amorphous InGaZnO4 (cooled at 3 K/ps), O vacancy (charge +1; the missing O was bonded to 1 Ga and 3 Zn; nearest metals Ga at 1.9 Å, Zn at 2.1 Å, Zn at 2.8 Å, Zn at 3.1 Å and Ga at 3.3 Å) | HSE06 on r2SCAN geometries (remark: not checked against measurements; a learned potential made the glass; it may ionize in a larger cell; this form is never the stable one in HSE06) | rms width of the whole ESR spectrum from In, Ga and H hyperfine coupling: 89.7 mT | residual In, Ga and H hyperfine-induced ESR width without the dominant nucleus (SD of the full spectrum about its centre): 7.9 mT | spin PR (fraction of the ~170-atom supercell): 0.026